Simulation summary

Zr3SnO in Pm-3m by HSE06 → average DOS within approximately ±0.2 eV of the Fermi level 0.886 states/eV per atom
Na2ScBiS4 in P2/m by r2SCAN → ρ_calc 4.027 g/cm^3, average nearest-neighbor distance 2.721 angstrom, cell length a 6.834 angstrom, cell parameter along the b axis 3.898 angstrom, lattice constant c 6.996 angstrom, lattice parameter β (conventional cell) 108.7 degrees